Q: What does r2SCAN give for PdNd2Si3 [P6/mmm, hexagonal] (remark: 4f moments left out)?
A: The magnetic moment is 0.00 μB/atom.

Task: estimate the r2SCAN result for NiCu2Zn [I4/mmm].
Answer: magnetic moment 0.00 μB/atom